Calculated properties

HSE06 hybrid DFT run on polar orthorhombic ZrO2 (space group 29) with cation-site Sr at 6.25% and compensating O vacancies on 3.12% of the O sublattice, cell and ions relaxed to zero stress, single Zr30Sr2O62 SQS cell, single-domain state, 1 along the long axis, 3 along P measured from the fluorite phase (remark: not checked against measurements) finished: elastic constant C11 = 316 GPa, elastic constant C22 = 348 GPa, elastic constant C33 = 357 GPa, elastic constant C23 = 115 GPa, elastic constant C13 = 97 GPa, elastic constant C12 = 122 GPa
DFT (PBEsol) run on wz-AlN alloyed with P at an anion fraction of 8.33%, single-domain configuration, supercell of Al48P4N44, σ_ij = 0 for all components (remark: not checked against measurements) finished: elastic constant C11 = 339 GPa, elastic constant C12 = 129 GPa, elastic constant C13 = 96 GPa, elastic constant C33 = 333 GPa, elastic constant C44 = 98 GPa
r2SCAN meta-GGA run on La–Ga co-doped polar o-phase ZrO2 (Pca2_1) with La on 3.12% and Ga on 3.12% of cation sites, compensated by vacancies on 1.56% of O sites, cell and ions relaxed to zero stress, single Zr30LaGaO63 SQS cell, single-domain state, 1 along the long axis, 3 along P measured from the fluorite phase (remark: not checked against measurements) finished: elastic constant C11 = 334 GPa, elastic constant C22 = 341 GPa, elastic constant C33 = 343 GPa, elastic constant C23 = 110 GPa, elastic constant C13 = 96 GPa, elastic constant C12 = 125 GPa
DFT-LDA run on wurtzite AlN doped with 8.33% Ga on the cation sites, fully relaxed, single Al44Ga4N48 SQS, single domain (remark: not checked against measurements) finished: elastic constant C11 = 393 GPa, elastic constant C12 = 143 GPa, elastic constant C13 = 111 GPa, elastic constant C33 = 378 GPa, elastic constant C44 = 113 GPa